DFT results

| Compound | Space group | Method | Remark | ΔE_f [eV per atom] |
|---|---|---|---|---|
| MnRuPdAl | F-43m, no. 216 | HSE06 hybrid DFT | not the ground state | -0.68 |